Computed values

[DFT-PBEsol] ScInN₂ (Pmmn), uniaxial ε_[001] = -3%, ε⊥ = 0: strain-induced change in total energy = 12.95 meV per atom, uniaxial stress (tension positive) = -11.70 GPa